Simulation summary

formula	symmetry	functional	remark	mixing energy relative to Ca₄PAsI₂ and Mg₄PAsI₂ in the P2/m structure [meV/atom]
Ca₂Mg₂PAsI₂	P2/m	HISS+SOC	doubtful: the cell and its end members may not have kept one structure	-4.941